r2SCAN+SOC gives the (10-10) surface of SrCaF2 (R-3m) (11.8 Å film) (remark: doubtful: it includes the strain energy of another functional's geometry) a surface energy of 0.60 J/m².